Simulation summary

| Compound | System | Method | Remark | Result |
|---|---|---|---|---|
| gas-phase reaction Al(CH3)3 + SiCl(OSiH3)3 → Al(CH3)2Cl + Si(CH3)(OSiH3)3 | second reactant: a molecular model of a chloride; surface modeled: silica | transition-state theory with Eckart tunneling on ωB97M-V//ωB97X-D3(BJ) | not checked against measurements | log10 of the reaction probability per collision (100 °C, high-pressure limit) -18.1; log10 of the reaction probability per collision (200 °C, high-pressure limit) -15.8; log10 of the reaction probability per collision (300 °C, high-pressure limit) -14.3; log10 of the reaction probability per collision (400 °C, high-pressure limit) -13.2 |
| the gas-phase abstraction Ti(CH3)Cl3 + H → Ti(CH3)Cl2 + HCl | - | transition-state theory with Eckart tunneling on ωB97M-V//ωB97X-D3(BJ) | not checked against measurements; a far lower saddle may exist | log10 of the reaction probability per collision (100 °C, high-pressure limit) -3.8; log10 of the reaction probability per collision (200 °C, high-pressure limit) -3.4; log10 of the reaction probability per collision (300 °C, high-pressure limit) -3.1; log10 of the reaction probability per collision (400 °C, high-pressure limit) -2.9 |
| amorphous Ta2O5 with 4.7 OH/nm² | reaction [C2H5O]* + MoO2Cl2 → Cl* + [C2H5O]MoO2Cl at a full inhibitor layer of ethanol (bound by EtOH + OH* → C2H5O* + H2O; 4.7 per nm²), less one molecule per cell,, cell footprint 1.27 nm², gas pressure set to 10 Pa | transition-state theory on HSE06-D3(BJ)//r2SCAN+rVV10 | not checked against measurements; no saddle was found; one patch of a glass that a learned potential made; the products lie above the transition state; the slab has a lower form; with estimated vibrations | log10 of the reaction probability per collision (400 °C) -0.3 |
| clean Mo(110) surface | reaction MeSO3H → O3SMe* + H* (by O-H scission; MeSO3H = methanesulfonic acid), cell footprint 1.12 nm², gas pressure set to 10 Pa | transition-state theory on r2SCAN+rVV10 | this method missed its lab check on sticking probabilities; a lower, reacted state exists; an upper limit; no saddle was found | log10 of the reaction probability per collision (250 °C) 0.0 |
| bare TiN(100) | reaction Mo(MeCp)(CO)2(NO) → O* + C8H7MoNO2* (Mo(MeCp)(CO)2(NO) = dicarbonyl(methylcyclopentadienyl)(nitrosyl)molybdenum) at a full inhibitor layer of acetylacetone (enol) (bound by Hacac → C5H7O2* + ½ H2; 3.4 per nm²), 1.78 nm² cell, gas at 10 Pa | transition-state theory on r2SCAN+rVV10 | not checked against measurements; with estimated vibrations | log10 of the reaction probability per collision (250 °C) -19.8 |
| clean W(110) surface | reaction MoCl5 → MoCl4* + Cl* at a full inhibitor layer of 1-hexene (bound by BuCHCH2 → C6H11* + ½ H2; 3.4 per nm²), cell footprint 1.48 nm², gas pressure set to 10 Pa | transition-state theory on optB88-vdW//r2SCAN+rVV10 | not checked against measurements; from a constrained structure, not a true saddle; the inhibitors move aside, over an unknown barrier; the rate leaves out the wait in a deeper state, so may be far too fast; the top may be a constrained point on the way into the layer; with estimated vibrations | log10 of the reaction probability per collision (400 °C) 0.0 |
| gas-phase formation of Al(SiH3)(CH3)Cl and SiH3CH3 from Al(CH3)2Cl and Si2H6 by silylation | - | transition-state theory with Eckart tunneling on ωB97M-V//ωB97X-D3(BJ) | not checked against measurements | log10 of the reaction probability per collision (100 °C, high-pressure limit) -26.2; log10 of the reaction probability per collision (200 °C, high-pressure limit) -21.9; log10 of the reaction probability per collision (300 °C, high-pressure limit) -19.1; log10 of the reaction probability per collision (400 °C, high-pressure limit) -17.1 |
| the gas-phase reaction RuO4 + B(OH)(OSiH3)2 → RuO3(OB(OSiH3)2)(OH) | second reactant: a molecular model of boron's hydroxyl; surface modeled: silica | transition-state theory with Eckart tunneling on ωB97M-V//ωB97X-D3(BJ) | not checked against measurements | log10 of the reaction probability per collision (100 °C, high-pressure limit) -22.3; log10 of the reaction probability per collision (200 °C, high-pressure limit) -18.7; log10 of the reaction probability per collision (300 °C, high-pressure limit) -16.4; log10 of the reaction probability per collision (400 °C, high-pressure limit) -14.7 |